First-principles data

## the reaction N2H4* → 2 NH2* on Ru(0001) precovered with 1.3 chd per nm², 1.59 nm² cell, chd: 1,3-cyclohexadiene
harmonic transition-state theory on RPBE//rev-vdW-DF2 results
remark: the search may have missed a lower arrangement of the layer; any barrier to entering the layer is left out
log10 of the reactive sticking probability at 300 °C, assuming no blocking by the layer: -3.2

## reaction MoCp(CO)2(NO)* → MoCp(CO)(NO)* + CO* on Mo(110) precovered with 4.6 NH per nm², supercell area of 1.75 nm²
harmonic transition-state theory on RPBE//rev-vdW-DF2 results
remark: may be too fast, as any rise to the separated fragments isn't counted
log10 of the reactive sticking probability at 300 °C, assuming no blocking by the layer: 0.0